DFT results

## interfacial diffusion of Fe at the Cu(111)/β-Si3N4(0001) coincidence interface, 9:1 lattice match, 0° rotation, strains of -0.3% and -0.3% in Si3N4
DFT (PBEsol) results
remark: the same calculation in r2SCAN missed its lab check; an idealized interface; may depend on the cell's width
energy barrier for Fe interstitial or interstitialcy migration along [-101]: 2.22 eV
energy barrier for Fe interstitial or interstitialcy migration along [1-21]: 2.22 eV